Simulation summary

Within vdW-DF-C09, a freestanding sheet of monoclinic MoSeTe (space group Cm, monoclinic) (1L nanosheet) (remark: doubtful) is found to have an ionization energy of 5.67 eV.
Within PBEsol, the (010) facet of rhombohedral CdCrTe2 (space group R3m, rhombohedral) (4.5 Å thick) is found to have an ionization energy of 4.18 eV.
Within rSCAN, a freestanding sheet of Bi2Sb4Se9 is found to have an ionization energy of 5.78 eV.
The (11-20) facet of rhombohedral NaAlSSe (space group R3m, rhombohedral) (16.2 Å thick) was studied in PBE0@PBE, where its ionization energy equals 5.88 eV.
The (010) facet of orthorhombic ordered K0.5Li0.5AuS (space group Amm2, orthorhombic) (5.9 Å thick) was studied in PBE (remark: doubtful: the cells may differ in a second way, such as a distortion that only some of them made, so their differences needn't come from the stated change), where its ionization energy equals 4.70 eV.
The (001) facet of monoclinic titanium orthosilicate (space group P2/c, monoclinic) (8.9 Å thick) was studied in r2SCAN, where its ionization energy equals 6.21 eV.
Within HSE06, a sheet of Ga2SeS is found to have an ionization energy of 5.96 eV.
Within HSE06@PBE, a freestanding sheet of orthorhombic diindium pentatelluride (space group Cmc21, orthorhombic) (2 ML) is found to have an ionization energy of 5.27 eV.
Within PBE, the (11-20) facet of trigonal Pb3SSeTe (space group P3m1, trigonal) (8.6 Å thick) is found to have an ionization energy of 4.62 eV.
Within LDA, a freestanding sheet of monoclinic Hf3S4Se2 (space group Cm, monoclinic) (1L nanosheet) is found to have an ionization energy of 6.04 eV.
The (11-20) surface of AlH3 (space group R-3c) (11.2 Å film) was studied in HSE06@PBE (remark: doubtful: the step to a band edge, which was taken from another method's bands, may not hold here), where its ionization energy equals 7.29 eV.
The (11-20) facet of rhombohedral ordered Mg0.75Zn0.25O (space group R-3m, rhombohedral) (7.6 Å thick) was studied in PBE, where its ionization energy equals 4.67 eV.
The (010) facet of orthorhombic ordered Ge0.5Si0.5O2 (space group Pmn21, orthorhombic) (8.7 Å thick) was studied in PBEsol, where its ionization energy equals 8.40 eV.
The (110) facet of rocksalt magnesium selenide (space group Fm-3m, cubic) (7.8 Å thick) was studied in HSE06, where its ionization energy equals 5.70 eV.
The (001) surface of rock-salt CsCl (space group Fm-3m) (13.8 Å film) was studied in r²SCAN+D3(BJ), where its ionization energy equals 6.09 eV. When CsCl (Pm-3m) is measured, the ionisation energy is 7.71 eV (photoelectric threshold).
A freestanding sheet of 2H-lead(II) iodide (1L nanosheet) was studied in RPBE, where its ionization energy equals 6.29 eV.